Simulation summary

We ran HSE06+D3(BJ) on Mg4AlGa3Te4Se6 [Cm, no. 8] (remark: doubtful: it includes the strain energy of another functional's geometry) and found that its ΔE_mix vs. P-3m1 Mg2Ga2Te2Se3 and P-3m1 Mg2Al2Te2Se3 is 0.320 meV atom⁻¹.